[AM05] BaNi2GeSn [I4mm], ε_[110] = +3%, uniaxial: DOS near E_F (about ±0.2 eV) = 0.667 states/eV per atom
[PBE+D3] LiBaGaF6 [P-31c] (remark: doubtful: it includes the strain energy of another functional's geometry): ΔE_f = -3.20 eV per atom
[MACE-MPA-0 (machine-learned potential)] ScGaO3 [R32]: polycrystalline transverse sound velocity = 3.915 km s⁻¹, θ_D from the mean sound velocity = 586.7 K
[HSE06@PBE] ordered GaSe0.5S0.5 [Pmn21]: calculated bandgap = 1.99 eV
[DFT-PBE] Li2TaSbO6 [R3]: ΔE_f = -2.16 eV per atom
[rSCAN] Cd2AsI, sheet (remark: doubtful): ionization potential = 4.45 eV
[PW91] MgLa2BiO6 [R-3], at 4 GPa: DOS near E_F (about ±0.2 eV) = 0.439 states/eV per atom
[PET-OMat-S+D3(BJ) (machine-learned potential)] Zn3In2S6 [P3m1], ε_[1-100] = +2.25%, uniaxial: E(ε) − E(0) = 2.474 meV per atom, uniaxial stress (+ tensile, − compressive) = 1.621 GPa
[DFT-PBE] Sr2ZrMnO6 [P4/mmm] (remark: not the ground state): isotropic shear modulus μ (Hill approximation) = 99.28 GPa, Young's modulus E in the Hill approximation = 246.6 GPa, elastic tensor component C11 = 297.6 GPa, elastic tensor component C12 = 112.6 GPa, elastic tensor component C13 = 82.02 GPa, elastic tensor component C33 = 287.7 GPa
[DFT-PBE] PbFe2TiO6 [R3], with the lattice vectors of PbFe2SnO6: calculated bandgap = 0.80 eV
[DFT-PBE] RuCoNiSi6 [P3m1]: V/N = 13.8 Å³ per atom
[DFT-PBE] In2Al2P3As [R3m]: cell parameter a = 4.092 Å, length of lattice vector c = 40.07 Å, ρ = 3.871 g/cc, average nearest-neighbor distance ⟨d_NN⟩ = 2.440 Å, shortest As nearest-neighbour distance = 2.494 Å, maximum first-shell As–neighbour separation r_max = 2.666 Å
[DFT-PBEsol] NiCd3 [Pm-3m]: DOS near E_F (about ±0.2 eV) = 0.410 states/eV per atom, average electron speed at the Fermi level = 8.981 10⁵ m/s, isotropic shear modulus μ (Hill approximation) = 31.20 GPa, Young's modulus E in the Hill approximation = 84.69 GPa, elastic tensor component C11 = 121.3 GPa, elastic tensor component C12 = 87.76 GPa
[PBE+U] Cd2FeSiO5 [P4/nmm]: V/N = 12.8 Å³ per atom
[PET-OMat-S (machine-learned potential)] RuPt2NiSi2 [R-3m]: ΔE_f = -0.10 eV per atom
[DFT-PBE] NaCaLaBr6 [P312] (remark: without LO-TO splitting): highest phonon wavenumber at q = 0 (without LO–TO splitting) = 165 cm^-1
[DFT-PBE] SrCaTi2O6 [P4/mmm]: ρ = 4.425 g/cc, average nearest-neighbor distance ⟨d_NN⟩ = 2.110 Å, cell parameter a = 3.914 Å, length of lattice vector c = 7.824 Å, average distance from the Ti site to its 6 nearest neighbors = 1.957 Å
[DFT-PBE] S-phase MgCuAl2, shear strain of +2.25% between the [100] and [010] directions: average nearest-neighbor distance ⟨d_NN⟩ = 2.547 Å, shortest Al nearest-neighbour distance = 2.513 Å, maximum first-shell Al–neighbour separation r_max = 3.161 Å
[rSCAN] SrFe2P4O14 [P-1], +3% (001) biaxial strain (remark: not the ground state): net magnetization = 0.48 μB/atom
[PBE+D3(BJ)] NbSnS2Se2 [P3m1]: V/N = 21.3 Å³ per atom
[rigid-ion Morse (force field)] ZrGeSiO6 [P2]: V/N = 19.0 Å³ per atom
[PET-OMAD-S (machine-learned potential)] CsOs2O6 [Fd-3m]: V/N = 14.5 Å³ per atom
[DFT-r2SCAN] HfZrVN3 [P3m1], +6.75% shear strain between [11-20] and [0001] (remark: doubtful): DOS near E_F (about ±0.2 eV) = 0.500 states/eV per atom, E(ε) − E(0) = 29.46 meV per atom, τ = 12.87 GPa
[GLLB-SC] SrMgSe2 [R-3m], +1.5% biaxial strain parallel to (0001), zero out-of-plane strain: calculated lowest direct bandgap = 4.346 eV
[PET-OMat-S (machine-learned potential)] In2Ga2Se3Te [Fmm2]: ΔE_f = -0.45 eV per atom
[DFT-PBEsol] V2WN3 [P-62c] (remark: doubtful): DOS near E_F (about ±0.4 eV) = 0.362 states/eV per atom
[MACE-MPA-0 (machine-learned potential)] GeSiO3 [Amm2] (remark: without LO-TO splitting): highest phonon wavenumber at q = 0 (without LO–TO splitting) = 870 cm^-1
[DFT-PBE] YRh3C [Pm-3m], +3% uniaxial strain along [111] (remark: without LO-TO splitting): highest phonon wavenumber at q = 0 (without LO–TO splitting) = 323 cm^-1
[DFT-r2SCAN] LiPdCd2 [Fm-3m], at 5 GPa: DOS near E_F (about ±0.2 eV) = 0.298 states/eV per atom, average electron speed at the Fermi level = 11.61 10⁵ m/s, isotropic shear modulus μ (Hill approximation) = 28.46 GPa, Young's modulus E in the Hill approximation = 78.40 GPa, elastic tensor component C11 = 116.8 GPa, elastic tensor component C12 = 101.0 GPa
[HSEsol] copper aluminium ditelluride, 2D form, uniaxial strain of +6% in the sheet plane, transverse to the shortest primitive vector: calculated bandgap = 1.33 eV
[PET-OMat-S (machine-learned potential)] ScZnAlO4 [R3m], -3.6% biaxial strain parallel to (0001), zero out-of-plane strain: E(ε) − E(0) = 38.65 meV per atom, mean in-plane stress σ_∥ (positive = tensile) = -16.79 GPa
[DFT (LDA)] ordered Ta0.5Nb0.5P [Pmm2], shear strain of +5.4% between the [001] and [010] directions (remark: doubtful): average electron speed at the Fermi level = 3.149 10⁵ m/s